Calculated properties

[HSE06] vanadium tantalum niobium carbide VTa2NbC4 (R3m, no. 160), (11-20) facet, 4.6 Å thick film: density of states within about 0.2 eV of the Fermi energy = 0.314 states/eV per atom
[HSE06] NiCu2Zn3 (P-3m1), (10-10) surface, 3.5 Å film: computed electronic band gap = 0.00 eV
[GGA-PBEsol] titanium gallium aluminum nitride Ti4GaAlN2 (P-6m2, no. 187), neutral vacant Ti site (site 2 of 2), 32-atom host supercell, chemical potentials taken from the elemental phases: energy of formation = 3.68 eV
[r²SCAN] La-Ag-Cu-Al compound La2AgCu3Al4 (P-4m2, no. 115), Pt incorporated on the Ag sublattice, 1-in-4 replacement: density of states within about 0.4 eV of the Fermi energy = 0.594 states/eV per atom
[GGA-PBEsol] MgCu2GeSe4 (I-42m, no. 121) (remark: doubtful: the gap is so narrow that the bands may be crossed or inverted): computed Eg^dir = 0.099 eV
[HSE06] ZnInGeN3 (P2_1, no. 4), Ga incorporated on the Ge sublattice, 1-in-6 replacement (remark: doubtful: a missing or small moment may come from starting with too little spin, or none): computed widest gap in the density of states around EF = 1.954 eV, computed occupied-unoccupied gap = 0.000 eV
[HSE06] HfSnGe2O8 (C2/m, no. 12), neutral vacant O site (next to 1 Ge, 1 Hf and 1 Sn), 36-atom host supercell, chemical potentials taken from the elemental phases: energy of formation = 4.23 eV
[r²SCAN] boron monoselenide (BSe), atomically thin sheet: IP = 5.89 eV